Computed values

[DFT (r2SCAN)] Si dangling bond (backed by two Ge and one O) with added F near the interface of HfO2/SiO2 on Si0.75Ge0.25(001) strained to Si, 0.4 Å into the Si0.75Ge0.25 from interface 4, the lower (001) face of Si0.75Ge0.25 against SiO2 (remark: one site in one model; the site was built around H, so may be tight; a lower structure may be missing; not checked against measurements): binding energy (positive if bound) relative to interstitial F 6.5 Å into the Si0.75Ge0.25 (Fermi level at the VBM of Si0.75Ge0.25) = 3.30 eV, binding energy (positive if bound) relative to interstitial F 6.5 Å into the Si0.75Ge0.25 (Fermi level at mid-gap of Si0.75Ge0.25) = 3.58 eV, binding energy (positive if bound) relative to interstitial F 6.5 Å into the Si0.75Ge0.25 (Fermi level at the CBM of Si0.75Ge0.25) = 3.43 eV